Calculated properties

[r2SCAN+rVV10] cubic NaMgIrH₆ [F4̄3m, #216], Au at the Mg position, 1-in-4 replacement: net spin moment of the cell = 1 μB, largest spin moment on one atom = 0.293 μB
[r2SCAN+D3(BJ)] Zn4B6O13 [I-43m], Ga substituting for Zn, 1 in 8: net spin moment of the cell = 1 μB, largest spin moment on one atom = 0.176 μB
[r2SCAN meta-GGA] monoclinic NbW₂ [P2₁/m, #11]: density of states within about 0.4 eV of the Fermi level = 0.449 states/eV per atom, shear modulus (Hill average) = 117.8 GPa, Young's modulus (Hill average) = 308.2 GPa, Poisson's ratio (Hill average) = 0.308, longitudinal speed of sound in a polycrystal = 5.241 km/s, transverse speed of sound in a polycrystal = 2.762 km/s
[GAM] tetragonal Cs₂CaCl₂I₂(100) slab [I4/mmm, #139], 5.4 Å thick (remark: doubtful: it includes the strain energy of another functional's geometry): surface energy = 0.18 J/m2
[r2SCAN meta-GGA] orthorhombic Mn₃Ga₂Al [Cmmm, #65]: lattice constant a = 3.798 Å, lattice constant b = 11.41 Å, lattice constant c = 3.729 Å, density = 6.809 g/cm³, mean distance to the nearest neighbour = 2.656 Å, shortest distance between two atoms = 2.652 Å
[HISS] rhombohedral LaAgAl₄Ge₂(101̄0) slab [R3̄m, #166], 3.7 Å thick: computed band gap = 0.00 eV
[r2SCAN meta-GGA] tetragonal Pt₃Al [P4/mbm, #127], Y at the Pt position (site 2 of 3), 1-in-24 replacement: substitution energy = -1.44 eV
[r2SCAN meta-GGA] tetragonal HfZrBi(100) slab [I4mm, #107], 11.2 Å thick: mean distance to the nearest neighbour = 3.085 Å, distance between the film's outermost nuclei = 9.634 Å, shortest distance between two atoms = 3.050 Å
[r2SCAN meta-GGA] cubic ordered Hf₀.₅Ti₀.₅F₃ [Fm3̄m, #225], O at the F position, O doping level: 16.7%: density of states within about 0.4 eV of the Fermi level = 0.046 states/eV per atom, spin polarisation near the Fermi level = 99.62 %, net spin moment of the cell = 1 μB, largest spin moment on one atom = 0.729 μB
[r2SCAN meta-GGA] hexagonal CdO(101̄0) slab [P6₃/m, #176], 12.3 Å thick: mean distance to the nearest neighbour = 2.135 Å, distance between the film's outermost nuclei = 9.461 Å, shortest distance between two atoms = 2.081 Å
[GAM] orthorhombic LaZn₂In(001) slab [Pmma, #51], 23.0 Å thick: density of states within about 0.2 eV of the Fermi level = 0.529 states/eV per atom
[r2SCAN meta-GGA] tetragonal Ba₄InO(001) slab [I4₁/a, #88], 4.5 Å thick: mean distance to the nearest neighbour = 2.707 Å, distance between the film's outermost nuclei = 2.635 Å, shortest distance between two atoms = 2.559 Å
[PBE0] Rb2CuAuBr6 [I4/mmm]: computed band gap = 1.95 eV
[r2SCAN meta-GGA] orthorhombic Y₂CuSe(100) slab [Cmcm, #63], 15.4 Å thick: work function = 2.85 eV
[optB88-vdW] monoclinic In₂GaP₂As [Cm, #8], neutral In-site vacancy (site 1 of 4), 36-atom supercell (remark: doubtful: the moment doesn't fit the electron count, so bands are partly filled on this k-mesh): computed widest gap near the Fermi level = 0.295 eV, computed gap between filled and empty levels = 0.000 eV
[GGA-PBEsol] orthorhombic Zr₄CN₂O [Cmmm, #65]: energy of formation = -1.92 eV/atom
[HSE06 hybrid DFT] VIn2AlO6 [R3], Co substituting for V, 1 in 4 (remark: doubtful: the run may have ended in a false, metastable or unconverged electronic or spin state): computed widest gap near the Fermi level = 1.713 eV, computed gap between filled and empty levels = 0.000 eV
[GGA-PBEsol] tetragonal FeTi₂Si₂(100) slab [P4/mbm, #127], 9.0 Å thick: surface energy = 2.60 J/m2
[r2SCAN+rVV10] triclinic ordered AuN₂Te₀.₅Se₀.₅ [P1, #1] (remark: doubtful: it includes the strain energy of another functional's geometry): energy of formation = -0.02 eV/atom
[HSE06 hybrid DFT] β-LiSn(001) slab, 10.7 Å thick: work function = 3.83 eV
[r2SCAN meta-GGA] Mg3RuO6 [R-3], Fe substituting for Ru (site 2 of 2), 1 in 4: substitution energy = 0.07 eV
[r2SCAN+rVV10] monoclinic Ru₃Pd₂Ni₃Ge₈ [Pm, #6], neutral antisite Ge on the Ni sublattice (site 2 of 3), 32-atom supercell: density of states within about 0.4 eV of the Fermi level = 0.352 states/eV per atom
[DFT-LDA] tetragonal BaAg₂Al₂(100) slab [I4/mmm, #139], 8.9 Å thick: work function = 3.00 eV
[HSE06 hybrid DFT] W3MoS7Se [Pm]: computed widest gap near the Fermi level = 1.313 eV, computed gap between filled and empty levels = 1.313 eV
[GGA-PBEsol] K2NaPb2Cl8 [P-1] (remark: doubtful: it relaxed to a cell whose proportions differ from the given one's by over 8%): volume = 35.8 Å³/atom
[PET-MAD-S 1.6+D3(BJ) (machine-learned potential)] orthorhombic ordered Ba₂.₅Sr₀.₅TaN₃ [Amm2, #38]: volume = 22.2 Å³/atom
[HSEsol] hexagonal YbHgSn(112̄0) slab [P6₃mc, #186], 7.2 Å thick (remark: doubtful): computed band gap = 0.21 eV
[PET-OMAD-S (machine-learned potential)] orthorhombic In₄B₄P₂Sb₃As₃ [Fmm2, #42]: shear modulus (Hill average) = 36.03 GPa, Young's modulus (Hill average) = 93.64 GPa, highest zone-centre vibration of the computed cell = 556.6 cm⁻¹, energy of mixing from In2B2PSb3 and In2B2PAs3 in the P-4m2 structure = -1.083 meV/atom, Poisson's ratio (Hill average) = 0.299, Vickers hardness (empirical estimate) = 5.441 GPa
[PBEsol+DMFT] L21 CrCo₂Ge: largest lasting moment of a d shell in the paramagnet = 2.845 μB, largest instantaneous moment of a d shell = 3.226 μB
[SevenNet-l3i5 (machine-learned potential)] trigonal YGaGe [P3m1, #156]: bulk modulus = 73 GPa
[HSE06 hybrid DFT] Cu2ZnGeTe2Se2 [Fmm2] (remark: doubtful): computed band gap = 0.27 eV
[GGA-PBEsol] tetragonal Fe₄Pd₄Ni(001) slab [I4/mmm, #139], 5.4 Å thick: work function = 4.68 eV